Simulation summary

| formula | space group | system | theory | remark | τ$_{ideal}$ (true shear stress, first peak) [GPa] | normalized ideal shear strength τ$_{max}$/G |
|---|---|---|---|---|---|---|
| cubic BeCu | Pm-3m | under (110)[1-11] shear, all other stress components relaxed | DFT (r2SCAN) | this method missed its lab check; the structure may change to another form before the highest stress | 5.49 | 0.104 |